Calculated properties

According to r²SCAN+U+V (U and V by linear response), NbCr₄N₅ (space group #187) (element: Cr) has a maximum atomic moment m_max within r²SCAN+U+V of 2.56 μ_B.
At the r²SCAN+U+V (U and V by linear response) level, FeTl₂IF₄ (space group #123) (element: Fe) shows a maximum atomic moment m_max within r²SCAN+U+V of 4.04 μ_B.